DFT results

## trigonal Sc₂C (#164), dilute-limit Y incorporation
r²SCAN results
E_sol(Y_Sc): 0.17 eV
enthalpy of solution of Y substituting for Sc at the solubility limit: 0.22 eV
misfit volume of substitutional yttrium on the scandium sublattice: 5.8 Å^3
Y–vacancy binding energy for Y on the Sc site: 0.11 eV